Calculated properties

[rMS-RPBEl] scandium iridium antimonide (Sc6IrSb2) in P-62m, #189, (10-10) surface plane, 19.8 Å thin film: electronic DOS in a window of about ±0.2 eV centered on the Fermi energy = 1.074 states/eV per atom
[optB88-vdW] ZrV4Ru5 intermetallic in P4/mmm, #123: electronic DOS in a window of about ±0.2 eV centered on the Fermi energy = 1.129 states/eV per atom
[DFT (PBEsol)] SrIrZn2 intermetallic in R-3m, #166: electronic DOS in a window of about ±0.2 eV centered on the Fermi energy = 0.564 states/eV per atom, mean Fermi velocity ⟨vF⟩ = 4.304 10⁵ m/s
[optB88-vdW] WPt5 intermetallic in Cmmm, #65, (010) surface plane, 11.7 Å thin film: electronic DOS in a window of about ±0.2 eV centered on the Fermi energy = 1.082 states/eV per atom
[DFT (PBEsol)] Co2Pt7 intermetallic in Fmmm, #69: electronic DOS in a window of about ±0.2 eV centered on the Fermi energy = 1.031 states/eV per atom, spin polarisation near the Fermi level = -34.45 %, isotropic shear modulus μ (Hill approximation) = 108.9 GPa, Hill Young's modulus EH = 288.2 GPa, maximum spin magnetic moment on a single atom = 2.060 μB, Poisson's ratio (Voigt–Reuss–Hill average) = 0.323
[DFT (PBEsol)] Hf2VZn intermetallic in P4/mmm, #123, (110) surface plane, 11.6 Å thin film: electronic DOS in a window of about ±0.2 eV centered on the Fermi energy = 1.272 states/eV per atom
[r2SCAN+SOC] zirconium molybdenum germanide (ZrMoGe) in Pnma, #62, (001) surface plane, 4.1 Å thin film: electronic DOS in a window of about ±0.2 eV centered on the Fermi energy = 0.991 states/eV per atom
[DFT-LDA] copper zinc arsenide (CuZnAs) in F-43m, #216: electronic DOS in a window of about ±0.2 eV centered on the Fermi energy = 0.256 states/eV per atom, mean Fermi velocity ⟨vF⟩ = 8.444 10⁵ m/s
[DFT-LDA] 1T-PdSe2 in P-3m1, (11-20) surface, 3.8 Å film: electronic DOS in a window of about ±0.2 eV centered on the Fermi energy = 0.474 states/eV per atom
[HSE06 hybrid DFT] α-tin: electronic DOS in a window of about ±0.2 eV centered on the Fermi energy = 0.009 states/eV per atom
[HSE06 hybrid DFT] niobium selenide (Nb2Se) in C2/m, #12, (100) surface plane, 20.8 Å thin film: electronic DOS in a window of about ±0.2 eV centered on the Fermi energy = 0.415 states/eV per atom
[HSE06 hybrid DFT] Hf2TaAu in P4/mmm, (110) surface, 11.8 Å film: electronic DOS in a window of about ±0.2 eV centered on the Fermi energy = 0.560 states/eV per atom
[DFT (PBEsol)] Ba2Ag intermetallic in I4/mmm, #139, (100) surface plane, 12.2 Å thin film: electronic DOS in a window of about ±0.2 eV centered on the Fermi energy = 0.966 states/eV per atom
[DFT (PBEsol)] MoPt2Si2Ge, (010) slab, thickness: approx. 9 Å, indexing: ordered cell, substitution: Sn for outermost Si: electronic DOS in a window of about ±0.2 eV centered on the Fermi energy = 0.866 states/eV per atom
[BEEF-vdW] Sc3Ni2Ga intermetallic in P4/mmm, #123: electronic DOS in a window of about ±0.2 eV centered on the Fermi energy = 0.678 states/eV per atom
[HSE06 hybrid DFT] Zn2Al7 intermetallic in P-31m, #162: electronic DOS in a window of about ±0.2 eV centered on the Fermi energy = 0.300 states/eV per atom
[r2SCAN+D4] fluorite protactinium dioxide: electronic DOS in a window of about ±0.2 eV centered on the Fermi energy = 0.748 states/eV per atom, mean Fermi velocity ⟨vF⟩ = 2.284 10⁵ m/s
[rVV10] Y3PdCu2 intermetallic in P4/mmm, #123: electronic DOS in a window of about ±0.2 eV centered on the Fermi energy = 0.754 states/eV per atom
[HISS] Ru3PtGeSi3, (110) slab, thickness ≈ 11 Å: electronic DOS in a window of about ±0.2 eV centered on the Fermi energy = 0.207 states/eV per atom
[HSE06 hybrid DFT] Ni2AuGa intermetallic, (100) slab, thickness: approx. 9 Å, indexing: ordered cell, substitution: Pt for outermost Ni: electronic DOS in a window of about ±0.2 eV centered on the Fermi energy = 0.315 states/eV per atom
[HSE06 hybrid DFT] InBi (indium bismuthide), (010) slab, thickness: approx. 8 Å, indexing: ordered cell, substitution: Al for outermost In (remark: doubtful): electronic DOS in a window of about ±0.2 eV centered on the Fermi energy = 0.421 states/eV per atom
[DFT (PBEsol)] Ta3AsP2 in P-6m2, #187, (11-20) surface plane, 6.6 Å thin film: electronic DOS in a window of about ±0.2 eV centered on the Fermi energy = 0.286 states/eV per atom
[MS-PBEl] Cu3Sn intermetallic in I4/mmm, #139, (100) surface plane, 9.6 Å thin film: electronic DOS in a window of about ±0.2 eV centered on the Fermi energy = 0.295 states/eV per atom
[HSE06 hybrid DFT] MoCo2Ni intermetallic in I-4m2, #119, (100) surface plane, 5.3 Å thin film: electronic DOS in a window of about ±0.2 eV centered on the Fermi energy = 0.263 states/eV per atom, spin polarisation near the Fermi level = -25.89 %, maximum spin magnetic moment on a single atom = 2.170 μB